Computed values

At the HSE06@PBE level, MgCdSe2 (P63mc) shows a calculated band gap of 2.07 eV.
At the HSE06@PBE level, sinoite (disilicon dinitride oxide) shows a calculated band gap of 6.40 eV.